First-principles data

At the r²SCAN level, the Mn_Cu-N_i pair in copper (space group Fm$\bar{3}$m) (108-site supercell, 4.05 Å apart, sharing 1 host neighbour, N beside 6 Cu) (remark: not checked against measurements) shows an E$_{bind}$ (> 0 attractive, < 0 repulsive) of 0.008 eV.